Computed values

Zn6TeSe5 (space group #5) by Stillinger-Weber (force field) => mean atomic volume 22.7 Å^3/atom
Rh10SiGe5 (space group #6) by MACE-MPA-0 (machine-learned potential) => mean atomic volume 14.3 Å^3/atom
AlCu2Ag (space group #59) by r²SCAN => mean atomic volume 13.6 Å^3/atom
BiTi4N2S (space group #187) by r²SCAN => mean atomic volume 13.7 Å^3/atom
Pb3Mg2S3Se2 (space group #166) by PBEsol => mean atomic volume 23.5 Å^3/atom
Ta4SiSe8 (space group #216) by PET-MAD-S 1.6 (machine-learned potential) => mean atomic volume 21.6 Å^3/atom
Ir6Rh6Ti3Al (space group Fmm2) by PBEsol => mean atomic volume 13.9 Å^3/atom
AlZn2AgS4 (space group #121) by PBEsol => mean atomic volume 19.9 Å^3/atom
CoRh2Cr (space group #139) by r²SCAN => mean atomic volume 13.2 Å^3/atom
ZnIrLa (space group #62) by PBEsol => mean atomic volume 20.0 Å^3/atom
CoTi3Hf3Sb2 (space group #189) by optB88-vdW => mean atomic volume 19.3 Å^3/atom
TaZr2Si2 (space group #127) by MS-B86bl => mean atomic volume 17.6 Å^3/atom